{"formula": "TiNa2Cl4", "sg": "Pbam, no. 55", "case": "(010) slab, top layer Cl, then Ti, from the bulk band edges", "xc": "r²SCAN+U", "ionization energy [eV]": 4.6}